{"formula": "Fe2Rh3Pt2", "sg": "C2/m", "case": "on the lattice of Ir2Rh3Pt2", "xc": "HSE06 hybrid DFT", "calculated E_gap [eV]": 0.00}